First-principles data

r2SCAN+rVV10 run on MoSbS4 (P-1) finished: density = 4.53 g/cm³, energy above competing phases = 51 meV/atom, cohesive energy = 4.09 eV/atom
r2SCAN+rVV10 run on GaAl2MoTe6 (C2) finished: calculated band gap = 1.02 eV
DFT (PBEsol) run on Cr2ThGe2(103) surface (I4/mmm) finished: work function = 4.17 eV
DFT (r2SCAN) run on Na3Ni7Al6O24 (Amm2) finished: bulk modulus = 86 GPa
DFT (r2SCAN) run on AuPdV (C2/c) finished: density = 12.71 g/cm³, energy above competing phases = -7 meV/atom, cohesive energy = 4.32 eV/atom, states at Fermi level = 0.33 per eV per atom
DFT (r2SCAN) run on ZnMn3 (Cmcm) finished: lead of parallel spins over the best other order = -132 meV per magnetic atom
hybrid DFT (HSE06) run on In4C4PH12ClF12 (F-43m) finished: calculated band gap = 0.50 eV
DFT (r2SCAN) run on Cr2Mo2N3 (P-3m1) finished: volume = 10.2 Å³ per atom